First-principles data

Crystal	Symmetry	System	Method	Remark	Result
Mg3HgZn12Te16	I-4m2, no. 119	-	HSEsol	-	formation energy -0.64 eV/atom
BaAg3Te3 (10-10) surface	P63/m, no. 176	slab: large	the study of adsorption in HSE06 (starting from r²SCAN's structures)	-	adsorption energy of CO by HSE06 -0.70 eV
RuSb3	Im-3, no. 204	-	r2SCAN	the magnetic order is undecided	largest atomic moment 0.08 μB; magnetisation 0.02 T; size of the spin polarisation at Fermi level 3 %; lead of parallel spins over the best other order 0.0 meV per magnetic atom
Mg8Zn3SnTe12	P1, no. 1	-	DD-r²SCANH with spin-orbit coupling	-	computed band gap 2.25 eV